First-principles data

Crystal & Space group & System & Theory & Remark & Result \\
\hline
CuBe2GaS4 & I-42m & - & r2SCAN & - & highest linear electro-optical (Pockels) coefficient 0.43 pm/V; maximum electro-optic figure of merit n³r 6.38 pm/V; max. EO figure of merit n³r/εr (εr parallel to the field) 0.76 pm/V \\
Ba6Hf5S16 & I4/mmm & electron carriers & HSE06 with spin–orbit coupling & - & S at carrier concentration 1e+18 cm⁻³ and T = 600 K -469 μV K⁻¹; S at carrier concentration 1e+19 cm⁻³ and T = 600 K -273 μV K⁻¹; S at carrier concentration 1e+20 cm⁻³ and T = 600 K -104 μV K⁻¹ \\
LaZnAl11O19 & P63mc & - & r2SCAN & - & low-frequency dielectric constant 12.5 \\
alpha-tristrontium phosphate & - & - & r2SCAN & - & main Raman peak position 952 cm-1; % of total integrated Raman intensity in the dominant peak 46; scattering efficiency of the most intense Raman band 58 ×10⁻⁹ per cm per sr; Raman scattering efficiency integrated over the whole spectrum 130 ×10⁻⁹ per cm per sr; mean optical dielectric constant 2.96 \\
Ba4TeSe2S & Imma & - & r²SCAN+rVV10 & - & E above hull 32 meV per atom; E_coh 4.79 eV/atom; crystal density 4.86 g/cm^3; formation energy with SOC -2.304 eV/atom \\
Cu4SnP10 & R3m & - & HSE06 with spin–orbit coupling & - & undoped thermopower at 600 K with ∇T along a -560 μV K⁻¹; undoped thermopower at 900 K with ∇T along a -445 μV K⁻¹; Seebeck coefficient Sc of the undoped material at 600 K -368 μV K⁻¹; Seebeck coefficient Sc of the undoped material at 900 K -179 μV K⁻¹ \\
Sr3BiAs & Pmmn & electrons & r²SCAN with spin–orbit coupling & The undoped crystal's own electrons and holes change the coefficient by 10 μV/K or more up to 10¹⁸ per cm³ at 900 K, and the second set's often at heavier doping and lower temperature too. Those values hang on the gap, and on giving electrons and holes the same relaxation time. r2SCAN usually makes a gap too narrow. HSE06 gives these bands a gap of 0.89 eV & (PF/τ)_max (300 K) 17 ×10¹⁰ W/(m K² s); (PF/τ)_max (600 K) 39 ×10¹⁰ W/(m K² s); (PF/τ)_max (900 K) 53 ×10¹⁰ W/(m K² s) \\
Li2MgBr4 & Cmmm & - & r2SCAN & - & isochoric specific heat capacity (298 K) 0.464 J g⁻¹ K⁻¹ \\